Computed values

tantalum nitride in P-62m; r2SCAN meta-GGA; C33: 697.3 GPa; C44: 202.6 GPa; ν (Hill average): 0.248; polycrystalline P-wave velocity: 6.439 km/s; aggregate shear-wave velocity VS: 3.728 km/s; θD^el: 548.0 K
Pb2OS in R-3m; WC; C33: 116.1 GPa; C44: 53.87 GPa; ν (Hill average): 0.315; polycrystalline P-wave velocity: 3.762 km/s; aggregate shear-wave velocity VS: 1.956 km/s; θD^el: 235.0 K
Zn2SnGeO6 in R3; GGA-PBE; C33: 262.9 GPa; C44: 74.04 GPa; ν (Hill average): 0.301; polycrystalline P-wave velocity: 6.712 km/s; aggregate shear-wave velocity VS: 3.581 km/s; θD^el: 538.1 K
Ba8Sb4OH2 in I4/mmm; r2SCAN meta-GGA; C33: 70.95 GPa; C44: 17.44 GPa; ν (Hill average): 0.242; polycrystalline P-wave velocity: 3.522 km/s; aggregate shear-wave velocity VS: 2.055 km/s; θD^el: 208.6 K